compound	case	method	remark	result
gallium at the coincidence-lattice interface of molybdenum (110) with the titanium-terminated (111) face of TiN	1 solute per 0.98 nm², 14:13 surface unit cell match, twist angle 0.8°, TiN strain 0.2% and -2.7%	r2SCAN	this method missed its lab check; an idealized interface, with no sites tried inside the TiN	ΔW_sep per solute atom (Rice-Wang), solute on the TiN fracture surface, negative for embrittlement 0.10 eV; change in work of separation per unit area, solute on the TiN fracture surface 0.02 J/m²
Ti incorporated on an interfacial Al lattice site in a commensurate NiAl(110)/Ru(0001) heterostructure	A = 0.93 nm² per solute, coincidence lattice of 8:15 surface meshes, azimuthal rotation 30°, Ru strained by -0.2% and -2.2%	RPBE	the same calculation in r2SCAN missed its lab check; an idealized interface, with no sites tried inside the Ru; the conductor would break within itself first	Δ(2γ_int) per solute atom in the Rice-Wang model, solute on the Ru fracture surface (negative = embrittling) 1.54 eV
Mn_Ni substitutional defect at the (111) twin boundary in MnP-type NiSi	Γ = 1/1.14 atoms/nm²	r2SCAN	not checked against measurements; the cut leaves faces that lie above the crystal's plain ones	change in Griffith work of interfacial separation per solute atom (Rice-Wang, negative if embrittling), solute at the energetically preferred site on either fracture surface -0.02 eV; ΔW_sep (solute at its lowest-energy fracture-surface site) 0.00 J/m²; energy to transfer the solute from a substitutional site in bulk NiSi to its most stable site on either fracture surface -0.35 eV
Rh segregated at the Σ5 (310)[001] symmetric tilt grain boundary in bcc Mo	Γ = 1/0.78 atoms/nm²	r2SCAN	only its sign was checked against measurements	Rice-Wang strengthening energy per solute atom (positive = strengthening, negative = embrittling), solute left at its as-cleaved site -0.61 eV; work of separation with solute minus that without, per area (solute not moved to another surface site after cleavage) -0.12 J/m²
Zn-doped Σ11 (332)[1-10] symmetric tilt grain boundary in fcc Cu	Γ = 1/1.20 atoms/nm²	RPBE	only its sign in r2SCAN was checked against measurements	Rice-Wang strengthening energy per solute atom (positive = strengthening, negative = embrittling), solute left at its as-cleaved site -0.08 eV
W at the Cu(111)/bilayer graphene coincidence interface	one solute per 0.66 nm² of interface, 12:13 surface-cell match, rotation angle 16.1°, graphene under -1.5% and -1.5% in-plane strain	RPBE+D4	the same calculation in r2SCAN missed its lab check; an idealized interface, with no sites tried inside the graphene	Rice-Wang strengthening potency per solute atom for solute remaining on graphene after fracture (negative for an embrittler) 5.74 eV
Ru substituting for Si at the coincidence interface of C54 TiSi2(001) with bcc Ta(110)	1 solute atom per 1.18 nm², 6:15 surface cell match, 10.7° rotation, Ta strained by 1.6% and 0.2%, a < b < c setting	r2SCAN	this method missed its lab check; an idealized interface, with no sites tried inside the Ta; the conductor would break within itself first	ΔW_sep per solute atom (Rice-Wang), solute on the TiSi2 fracture surface, negative for embrittlement 0.09 eV; change in work of separation per unit area, solute on the TiSi2 fracture surface 0.01 J/m²
C54 TiSi2 with Sn substituted on Ti sites at the (131) twin boundary	areal solute density 1/0.73 nm⁻², indices referred to a cell with a < b < c	PBEsol	not checked against measurements; may depend strongly on the coverage	change in Griffith work of interfacial separation per solute atom (Rice-Wang, negative if embrittling), solute at the energetically preferred site on either fracture surface -2.97 eV
S substituting for Mo at the coincidence interface of tetragonal MoSi2(110) with N-terminated WC-type TaN(0001)	one solute atom per 0.71 nm², matched at 4:9 surface cells, rotated by 0.1°, TaN strained by 2.8% and 2.5%	PBEsol	the same calculation in r2SCAN missed its lab check; an idealized interface, with no sites tried inside the TaN; the fracture surfaces are metastable	ΔW_sep per solute atom (Rice-Wang), solute on the MoSi2 fracture surface, negative for embrittlement -3.37 eV
N at the Σ5 (001) twist grain boundary in fcc Ir	Γ = 1/0.74 atoms/nm²	RPBE	only its sign in r2SCAN was checked against measurements	change in Griffith work of interfacial separation per solute atom (Rice-Wang, negative if embrittling), solute at the energetically preferred site on either fracture surface -1.43 eV
Ru substituting for Ni at the Σ5 (310)[001] symmetric tilt grain boundary in fluorite NiSi2	one solute atom per 0.92 nm²	r2SCAN	not checked against measurements; the fracture surfaces are metastable; the cut leaves faces that lie above the crystal's plain ones	Rice-Wang strengthening energy per solute atom (positive = strengthening, negative = embrittling), solute left at its as-cleaved site 1.02 eV; work of separation with solute minus that without, per area (solute not moved to another surface site after cleavage) 0.18 J/m²; as-cleaved fracture-surface segregation energy relative to substitutional solute in bulk NiSi2 (negative = attractive) 1.06 eV
Mo-site Cu substitution at the coincidence interface joining tetragonal MoSi2(110) to Ti(0001)	A = 0.71 nm² per solute, coincidence lattice of 4:9 surface meshes, azimuthal rotation 0.1°, Ti strained by 2.8% and 2.5%	PBEsol	the same calculation in r2SCAN missed its lab check; an idealized interface, with no sites tried inside the Ti; the conductor would break within itself first	ΔW_sep per solute atom (Rice-Wang), solute on the MoSi2 fracture surface, negative for embrittlement -0.47 eV
indium at the coincidence-lattice interface of ruthenium (0001) with the titanium-terminated (111) face of TiN	1 solute per 1.01 nm², 16:13 surface unit cell match, twist angle 13.9°, TiN strain 0.3% and 0.3%	PBEsol	the same calculation in r2SCAN missed its lab check; an idealized interface, with no sites tried inside the TiN; the conductor would break within itself first	ΔW_sep per solute atom (Rice-Wang), solute on the TiN fracture surface, negative for embrittlement -0.85 eV
Ru_W substitutional defect at the coincidence-site interface of tetragonal-phase WSi2(110) and Ta-terminated WC-structured TaN(0001)	1 solute per 0.71 nm², 4:9 surface unit cell match, twist angle 0.2°, TaN strain 3.1% and 2.3%	r2SCAN	this method missed its lab check; an idealized interface, with no sites tried inside the TaN; the host has moments that may be an artifact; the conductor would break within itself first	ΔW_sep per solute atom (Rice-Wang), solute on the WSi2 fracture surface, negative for embrittlement -0.59 eV; change in work of separation per unit area, solute on the WSi2 fracture surface -0.13 J/m²
Cu substituting for Ti at the Σ3 (112)[1-10] symmetric tilt grain boundary in rock-salt TiN	one solute atom per 0.88 nm²	PBEsol	not checked against measurements	change in Griffith work of interfacial separation per solute atom (Rice-Wang, negative if embrittling), solute at the energetically preferred site on either fracture surface -0.68 eV
Ni-segregated Cu(111)/Ti(0001) coincidence interface	A = 0.66 nm² per solute, coincidence lattice of 4:3 surface meshes, azimuthal rotation 30°, Ti strained by -0.6% and -0.6%	r2SCAN	this method missed its lab check; an idealized interface, with no sites tried inside the Ti; the conductor would break within itself first	Δ(2γ_int) per solute atom in the Rice-Wang model, solute on the Ti fracture surface (negative = embrittling) 0.48 eV; change in ideal work of separation per area, solute remaining on the Ti surface 0.12 J/m²
Nb at the coincidence interface of Rh(111) with β-Si3N4(0001)	one solute atom per 1.56 nm², matched at 25:3 surface cells, rotated by 30°, Si3N4 strained by 2% and 2%	PBEsol	the same calculation in r2SCAN missed its lab check; an idealized interface, with no sites tried inside the Si3N4; the fracture surfaces are metastable; includes a transfer of charge that parted faces wouldn't have	ΔW_sep per solute atom (Rice-Wang), solute on the Si3N4 fracture surface, negative for embrittlement 2.47 eV
Cl segregated at the Σ5 (310)[001] symmetric tilt grain boundary in bcc W	Γ = 1/0.79 atoms/nm²	PBEsol	only its sign in r2SCAN was checked against measurements	change in Griffith work of interfacial separation per solute atom (Rice-Wang, negative if embrittling), solute at the energetically preferred site on either fracture surface -5.02 eV
Mg impurity at the Σ5 (310)[001] symmetric tilt grain boundary in face-centered cubic Rh	Γ = 1/0.91 atoms/nm²	PBEsol	only its sign in r2SCAN was checked against measurements	change in Griffith work of interfacial separation per solute atom (Rice-Wang, negative if embrittling), solute at the energetically preferred site on either fracture surface -0.86 eV
W at the Rh(111)/bilayer graphene coincidence interface	one solute per 0.81 nm² of interface, 13:16 surface-cell match, rotation angle 13.9°, graphene under -1.6% and -1.6% in-plane strain	RPBE+D4	the same calculation in r2SCAN missed its lab check; an idealized interface, with no sites tried inside the graphene; its dispersion energy is unsure; its electronic state is unsure	Rice-Wang strengthening potency per solute atom for solute remaining on graphene after fracture (negative for an embrittler) 9.45 eV
Pt at the coincidence interface of Mo(110) with bcc Ta(110)	one solute atom per 0.63 nm², matched at 9:8 surface cells, rotated by 19.5°, Ta strained by 1.1% and 1.1%	r2SCAN	this method missed its lab check; an idealized interface, with no sites tried inside the Ta; an atom of the conductor has entered the other material	Δ(2γ_int) per solute atom in the Rice-Wang model, solute on the Ta fracture surface (negative = embrittling) -1.53 eV; change in ideal work of separation per area, solute remaining on the Ta surface -0.39 J/m²
H at the coincidence interface of Cu(111) with two sheets of 2H-MoS2	1 solute per 1.04 nm², 19:12 surface unit cell match, twist angle 6.6°, MoS2 strain -0.2% and -0.2%	RPBE+D4	the same calculation in r2SCAN missed its lab check; an idealized interface, with no sites tried inside the MoS2	Δ(2γ_int) per solute atom in the Rice-Wang model, solute on the Cu fracture surface (negative = embrittling) -0.73 eV
Ti_Ni substitutional defect at the Σ7 (321)[-111] symmetric tilt GB in NiAl (CsCl type)	Γ = 1/0.92 atoms/nm²	r2SCAN	not checked against measurements	Rice-Wang strengthening energy per solute atom (positive = strengthening, negative = embrittling), solute left at its as-cleaved site 0.35 eV; work of separation with solute minus that without, per area (solute not moved to another surface site after cleavage) 0.06 J/m²; as-cleaved fracture-surface segregation energy relative to substitutional solute in bulk NiAl (negative = attractive) -0.83 eV
Sn at the coincidence-site interface formed by Mo(110) and 3C-SiC(111) with Si termination	1 solute per 0.84 nm², 6:5 surface unit cell match, twist angle 19.5°, SiC strain 2.3% and 0.2%	r2SCAN	this method missed its lab check; an idealized interface, with no sites tried inside the SiC; includes a transfer of charge that parted faces wouldn't have	ΔW_sep per solute atom (Rice-Wang), solute on the SiC fracture surface, negative for embrittlement -1.86 eV; change in work of separation per unit area, solute on the SiC fracture surface -0.35 J/m²